{"formula": "Si", "case": "Cu at an interstitial site", "xc": "hybrid DFT (HSE06)", "remark": "shallow levels aren't counted", "highest stable charge [e]": 1, "lowest stable charge [e]": 0}
{"formula": "BaCo2(AsO4)2", "sg": "R-3", "xc": "r²SCAN+U", "energy above hull [meV/atom]": 0.0, "density [g/cm³]": 5.19}
{"formula": "Zn4O(AsO4)2", "sg": "P21/c, #14", "case": "O vacancy, reduced coordinates (0.49, 0.17, 0.01), position 4e", "xc": "hybrid DFT (HSE06)", "remark": "further charges may be stable", "transition level above valence band (+2/0) [eV]": 2.75, "transition level below conduction band (+2/0) [eV]": 1.05}
{"formula": "HfGe2O6", "sg": "C2/c, #15", "case": "Sb incorporated on the Ge sublattice", "xc": "hybrid DFT (HSE06)", "transition level above valence band (+1/-1) [eV]": 3.89, "transition level below conduction band (+1/-1) [eV]": 2.07}
{"formula": "Si5O(PO4)6", "sg": "R-3, #148", "case": "Mn incorporated on the Si sublattice, multiplicity 6, Wyckoff letter c, fractional position 0, 0, 0.43", "xc": "r²SCAN with HSE06 band edges", "remark": "further charges may be stable", "emission width at 300 K (hole capture at charge -2) [eV]": 0.86}
{"formula": "CaBiCuSe3", "sg": "P21/m, #11", "case": "(001) face, top layer Se, then BiSe, from the bulk band edges", "xc": "hybrid DFT (HSE06)", "electron affinity [eV]": 3.72}
{"formula": "Na3SbO3", "sg": "I-43m, #217", "case": "Sb interstitial", "xc": "r²SCAN with HSE06 band edges", "remark": "further charges may be stable", "emission width at 300 K (electron capture at charge +1) [eV]": 0.62}
{"formula": "Ca3Si2O7", "sg": "P21/c, #14", "case": "(010) face, top layer Ca, then Ca, Ca and 3 O", "xc": "DFT (r2SCAN)", "outer atoms move out from slab middle (Ca) [Å]": -0.54}
{"formula": "CaLaCo4B4", "sg": "P4/mmm, #123", "case": "dilute C incorporated on the B sublattice", "xc": "DFT (r2SCAN)", "heat of solution at saturation [eV]": 0.18, "change of volume [Å³ per solute atom]": -2.9}
{"formula": "ZrTiS4", "sg": "P2/m", "xc": "hybrid DFT (HSE06)", "calculated layer band gap [eV]": 1.25}
{"formula": "zircon-type HfSiO4", "case": "complex formed by Y incorporated on the Hf sublattice and Ti incorporated on the Hf sublattice", "xc": "hybrid DFT (HSE06)", "transition level above valence band (+1/0) [eV]": 0.43, "transition level below conduction band (+1/0) [eV]": 6.81, "transition level above valence band (0/-1) [eV]": 0.49, "transition level below conduction band (0/-1) [eV]": 6.76, "transition level above valence band (-1/-2) [eV]": 4.13, "transition level below conduction band (-1/-2) [eV]": 3.11}
{"formula": "HgRh2Se4", "sg": "Fd-3m, #227", "case": "Br incorporated on the Se sublattice", "xc": "hybrid DFT (HSE06)", "remark": "further charges may be stable", "transition level above valence band (+1/0) [eV]": 0.94, "transition level below conduction band (+1/0) [eV]": 0.01}
{"formula": "FeCoB", "sg": "Fmmm, #69", "case": "(010) face, top layer Fe, then 2 B", "xc": "DFT (r2SCAN)", "work function [eV]": 3.84}
{"formula": "Cd3BeTe4", "sg": "I-42m, #121", "case": "Te on the Cd site, crystallographic site 2a located at 0, 0, 0", "xc": "DD-RSH-CAM", "remark": "further charges may be stable", "transition level above valence band (+2/+1) [eV]": 0.13, "transition level below conduction band (+2/+1) [eV]": 2.28, "transition level above valence band (+1/0) [eV]": 0.53, "transition level below conduction band (+1/0) [eV]": 1.89, "transition level above valence band (0/-2) [eV]": 1.61, "transition level below conduction band (0/-2) [eV]": 0.81}
{"formula": "alpha-quartz SiO2", "case": "complex formed by the O vacancy and Al incorporated on the Si sublattice", "xc": "hybrid DFT (HSE06)", "transition level above valence band (+1/-1) [eV]": 3.89, "transition level below conduction band (+1/-1) [eV]": 3.90}
{"formula": "Ba2Sc2(B2O5)(BO3)2", "sg": "C2/c, #15", "case": "(001) face, top layer half a layer of Sc2O2, then O, from the bulk band edges", "xc": "DFT (r2SCAN)", "electron affinity [eV]": 1.40}
{"formula": "γ-orthorhombic B", "case": "Cu at an interstitial site, growth conditions giving the lowest defect formation energy", "xc": "r²SCAN with HSE06 band edges", "formation energy with Fermi level at valence band top (charge +1) [eV]": 1.87, "formation energy with Fermi level at valence band top (charge 0) [eV]": 4.04, "formation energy with Fermi level at valence band top (charge -1) [eV]": 6.71}
{"formula": "BN", "sg": "P63/mmc, #194", "case": "(0001) face, top layer BN, then BN, from the bulk band edges", "xc": "r²SCAN+rVV10", "ionization energy [eV]": 5.68}
{"formula": "Ca2PdCu", "sg": "P21/m", "case": "(001) surface, ending in Ca over Cu", "xc": "DFT (r2SCAN)", "tensile surface stress averaged over directions [N/m]": 0.9}
{"formula": "Ga4SnSb2Se", "sg": "I-42m, #121", "case": "(101) face, top layer Sb, then Ga and Sn, from the bulk band edges", "xc": "r²SCAN+rVV10", "electron affinity [eV]": 4.37}
{"formula": "CuInZrSe3", "sg": "Cmcm, #63", "case": "F incorporated on the Se sublattice, on the 8f position with (x, y, z) = (0, 0.37, 0.05)", "xc": "hybrid DFT (HSE06)", "transition level above valence band (+1/0) [eV]": 0.79, "transition level below conduction band (+1/0) [eV]": 0.00}
{"formula": "TaCo2B", "sg": "P21/c, #14", "case": "(011) face, top layer B, then Co", "xc": "DFT (r2SCAN)", "surface energy [J/m2]": 3.02}
{"formula": "rock-salt CaTe", "sg": "Fm-3m", "case": "(210) surface, ending in CaTe over CaTe", "xc": "r²SCAN+rVV10", "tensile surface stress averaged over directions [N/m]": 0.5}
{"formula": "HfO2", "sg": "Pca21", "case": "Zr on Hf's site next to a vacancy of Hf", "xc": "DFT (r2SCAN)", "remark": "Zr_Hf–v_Hf(-4) may not be converged; Zr_Hf–v_Hf can rearrange into a lower defect", "metastable transition level above valence band (-3/-4) [eV]": 1.04}
{"formula": "La2Ti2O7", "sg": "P21, #4", "case": "Cl incorporated on the O sublattice, Wyck. 2a, frac. coords. 0.4 0.76 0.06, most defect-favoring growth limit", "xc": "r²SCAN with HSE06 band edges", "remark": "further charges may be stable", "formation energy with Fermi level at valence band top (charge +1) [eV]": -2.30}
{"formula": "Ag2TeS3", "sg": "Cc", "case": "S vacancy, site 4a at 0.26 0.46 0.68, in the growth that favours it most", "xc": "r²SCAN with HSE06 band edges", "remark": "further charges may be stable", "formation energy with Fermi level at valence band top (charge +2) [eV]": -0.26, "formation energy with Fermi level at valence band top (charge +1) [eV]": 0.39, "formation energy with Fermi level at valence band top (charge 0) [eV]": 0.72}
{"formula": "SrMgP3O2N5", "sg": "P21/c, #14", "case": "(001) face, top layer P, then 2 N", "xc": "DFT (r2SCAN)", "filled surface states above valence top [eV]": 0.28, "empty surface states below conduction bottom [eV]": 1.49, "tensile surface stress averaged over directions [N/m]": 0.9}
{"formula": "SrCaP2", "sg": "P-62m", "case": "O on P's site, site 2e at 0 0 0.19", "xc": "hybrid DFT (HSE06)", "transition level above valence band (0/-1) [eV]": 0.06, "transition level below conduction band (0/-1) [eV]": 1.07}
{"formula": "Ba3GdInS6", "sg": "R-3c, #167", "case": "(05-54) face, top layer S, then S and S, from the bulk band edges", "xc": "hybrid DFT (HSE06)", "electron affinity [eV]": 2.22}
{"formula": "La3ONS2", "sg": "C2/m, #12", "case": "C incorporated on the O sublattice", "xc": "r²SCAN with HSE06 band edges", "remark": "further charges may be stable", "transition level above valence band (+4/+2) [eV]": 1.70, "transition level below conduction band (+4/+2) [eV]": 1.22, "transition level above valence band (+2/+1) [eV]": 2.20, "transition level below conduction band (+2/+1) [eV]": 0.73, "transition level above valence band (+1/-1) [eV]": 2.30, "transition level below conduction band (+1/-1) [eV]": 0.63}
{"formula": "Cu2MgSiSe4", "sg": "Pmn21, #31", "case": "Se vacancy, crystallographic site 2a located at 0, 0.35, 0.89", "xc": "hybrid DFT (HSE06)", "remark": "further charges may be stable", "transition level above valence band (+2/+1) [eV]": 0.15, "transition level below conduction band (+2/+1) [eV]": 2.03, "transition level above valence band (+1/0) [eV]": 0.28, "transition level below conduction band (+1/0) [eV]": 1.90}
{"formula": "Ca6NbO8", "sg": "Fm-3m", "case": "(111) surface, ending in half a plane of Ca over O, from the bulk band edges", "xc": "hybrid DFT (HSE06)", "electron affinity [eV]": 2.33}